r²SCAN on HSE06 geometries predicts that W on Hf's site in HfO2 [Pca21] (charge -2, spin 1, about C1 symmetry, nucleus: Hf with 7 O at 2.06 to 2.21 Å, 3.45 Å from the atom with the most spin) (remark: hardly checked against measurements for such a metal; this charge is never the stable one; the electron may be partly the host's own; the isotropic part lacks core polarization) has a Hf-177 isotropic HFCC of 6.39 MHz and a dipolar ¹⁷⁷Hf hyperfine coupling constant T (A∥ = a_iso + 2T) of 0.21 MHz.